Calculated properties

Q: What does r2SCAN meta-GGA give for ScMn3Ge2 (#194)?
A: The ρ × λ (worst axis) is 19.9 ×10⁻¹⁶ Ω m² and the current spin polarisation P is 13 %.

Q: What does r2SCAN meta-GGA give for LiCa2NS (#123)?
A: The m_e* (∥ ab) is 0.49 mₑ and the effective electron mass in the c direction is 0.40 mₑ.

Q: What does r2SCAN meta-GGA give for Tl2Cd3F8 (#12)?
A: The number of electrons in occupied 6s states per Tl atom is 1.9, the barycentre of the filled part of the Tl 6s band referenced to the valence band edge E_v is -1.83 eV, the number of electrons in occupied 6p states per Tl atom is 0.4, the barycentre of the filled part of the Tl 6p band referenced to the valence band edge E_v is -2.58 eV, the number of electrons in occupied 4d states per Cd atom is 9.9 and the barycentre of the filled part of the Cd 4d band referenced to the valence band edge E_v is -5.85 eV.

Task: estimate the r2SCAN shifted to the HSE06 gap result for Pa3UN7 (#63).
Answer: refractive index extrapolated to infinite wavelength 3.03, clamped-ion dielectric permittivity ε(∞) 9.18, index of refraction at 589 nm 3.31, optical anisotropy Δn in the long-wavelength limit 0.014, optical anisotropy Δn (589 nm) 0.018 and direct absorption edge (α = 1 μm⁻¹) 2.73 eV

Q: What does r2SCAN meta-GGA give for ScWMo2 (#44)?
A: The optical reflectivity R at 450 nm is 57 %, the optical reflectivity R at 550 nm is 60 %, the optical reflectivity R at 633 nm is 63 % and the optical reflectivity R at 650 nm is 63 %.

Q: What does r2SCAN+rVV10 give for NpCCl (#12)?
A: The number of electrons in occupied 6d states per Np atom is 2.0, the number of electrons in occupied 5f states per Np atom is 4.1, the barycentre of the filled part of the Np 5f band referenced to the valence band edge E_v is -0.53 eV, the number of electrons in occupied 2p states per C atom is 2.9, the number of electrons in occupied 3p states per Cl atom is 5.3 and the barycentre of the filled part of the Cl 3p band referenced to the valence band edge E_v is -4.62 eV.

Task: estimate the HSE06 hybrid DFT result for K2TbTmTe4 (#10) (remark: 4f levels left out).
Answer: computed minimum direct energy gap 1.92 eV, computed band gap with SOC 1.60 eV and computed SOC-corrected minimum direct gap 1.61 eV

Q: What does r2SCAN meta-GGA give for Ba2Au3Al (#25)?
A: The ΔE_f is -0.7 eV per atom.